Simulation summary

Crystal	Symmetry	Case	Method	Remark	Result
La4Co3MnO12 (lanthanum cobalt manganese oxide)	P-1	temp. 600 K	r²SCAN+U	-	lattice thermal conductivity (a) 2.5 W/(m K); lattice thermal conductivity (b) 2.3 W/(m K); lattice thermal conductivity (c) 2.0 W/(m K)
VCr2Ga	Ama2	at 600 K	DFT (r2SCAN)	metallic, and in good metals electrons carry most of the heat; the lattice part leaves out scattering by electrons, so may be too high	lattice thermal conductivity (a) 9.2 W/(m K); lattice thermal conductivity (b) 7.8 W/(m K); lattice thermal conductivity (c) 7.8 W/(m K)
BaAl2P2	P21/c	at 600 K	DFT (r2SCAN)	-	lattice thermal conductivity (a) 1.5 W/(m K); lattice thermal conductivity (b) 1.7 W/(m K); lattice thermal conductivity (c) 1.9 W/(m K)
O11Te4Y2	C2/c	temp. 600 K	DFT (r2SCAN)	-	lattice thermal conductivity (a) 2.0 W/(m K); lattice thermal conductivity (b) 1.6 W/(m K); lattice thermal conductivity (c) 1.5 W/(m K)
alpha-samarium sesquisulfide	Pnma	temp. 300 K	DFT (r2SCAN)	-	lattice thermal conductivity (a) 2.3 W/(m K); lattice thermal conductivity (b) 3.9 W/(m K); lattice thermal conductivity (c) 1.8 W/(m K)
SrAgF4 (strontium silver fluoride)	C2/m	temp. 300 K	DFT (r2SCAN)	-	lattice thermal conductivity 3.2 W/(m K); isotopically pure lattice thermal conductivity 3.2 W/(m K); lattice thermal conductivity in 100 nm grains 2.4 W/(m K); lattice thermal diffusivity 1.3 mm²/s; isochoric heat capacity 2.40 MJ/(m³ K); heat capacity weighted anharmonic linewidth percent of frequency 4.3
CsNa3Li12Ge4O16	I4/m	at 300 K	DFT (r2SCAN)	-	lattice thermal conductivity 1.4 W/(m K); isotopically pure lattice thermal conductivity 1.4 W/(m K); lattice thermal conductivity in 100 nm grains 1.2 W/(m K); lattice thermal diffusivity 0.49 mm²/s; isochoric heat capacity 2.79 MJ/(m³ K); heat capacity weighted anharmonic linewidth percent of frequency 6.1
Mg2RuH4 (magnesium ruthenium hydride)	Cmcm	temp. 300 K	DFT (r2SCAN)	-	lattice thermal conductivity (a) 5.7 W/(m K); lattice thermal conductivity (b) 7.1 W/(m K); lattice thermal conductivity (c) 8.7 W/(m K)
LiCdBO3	P-6	at 600 K	DFT (r2SCAN)	-	lattice thermal conductivity 3.3 W/(m K); isotopically pure lattice thermal conductivity 3.3 W/(m K); lattice thermal conductivity in 100 nm grains 2.7 W/(m K); lattice thermal diffusivity 0.98 mm²/s; isochoric heat capacity 3.32 MJ/(m³ K); heat capacity weighted anharmonic linewidth percent of frequency 6.1
Sn5O6 (tin oxide)	P2_1/c	temp. 300 K	r²SCAN+rVV10	-	lattice thermal conductivity (a) 1.5 W/(m K); lattice thermal conductivity (b) 4.8 W/(m K); lattice thermal conductivity (c) 6.3 W/(m K)
Ag2S2SnTe2Zn	Fmm2	temp. 300 K	r²SCAN+rVV10	-	lattice thermal conductivity (a) 1.5 W/(m K); lattice thermal conductivity (b) 1.2 W/(m K); lattice thermal conductivity (c) 0.63 W/(m K)
Y2ScAlO6	P21/c	at 300 K	DFT (r2SCAN)	-	lattice thermal conductivity 6.7 W/(m K); isotopically pure lattice thermal conductivity 6.7 W/(m K); lattice thermal conductivity in 100 nm grains 4.3 W/(m K); lattice thermal diffusivity 2.4 mm²/s; isochoric heat capacity 2.80 MJ/(m³ K); heat capacity weighted anharmonic linewidth percent of frequency 1.8
Y5Mo2O12 (yttrium molybdenum oxide)	Pmn2_1	temp. 600 K	r²SCAN+U	-	lattice thermal conductivity (a) 2.7 W/(m K); lattice thermal conductivity (b) 2.5 W/(m K); lattice thermal conductivity (c) 2.2 W/(m K)
Gd3InO6 (gadolinium indium oxide)	Cmc2_1	temp. 600 K	DFT (r2SCAN)	-	lattice thermal conductivity (a) 2.0 W/(m K); lattice thermal conductivity (b) 2.1 W/(m K); lattice thermal conductivity (c) 2.7 W/(m K)
InGa4Sb5 (indium gallium antimonide)	R3m	temp. 600 K	r²SCAN+rVV10	-	lattice thermal conductivity 6.2 W/(m K); isotopically pure lattice thermal conductivity 6.2 W/(m K); lattice thermal conductivity in 100 nm grains 3.5 W/(m K); lattice thermal diffusivity 4.5 mm²/s; isochoric heat capacity 1.38 MJ/(m³ K); heat capacity weighted anharmonic linewidth percent of frequency 1.6
GeMnO5Pr	P-1	temp. 600 K	r²SCAN+U	-	lattice thermal conductivity 2.7 W/(m K); isotopically pure lattice thermal conductivity 2.7 W/(m K); lattice thermal conductivity in 100 nm grains 2.2 W/(m K); lattice thermal diffusivity 0.89 mm²/s; isochoric heat capacity 3.04 MJ/(m³ K); heat capacity weighted anharmonic linewidth percent of frequency 4.2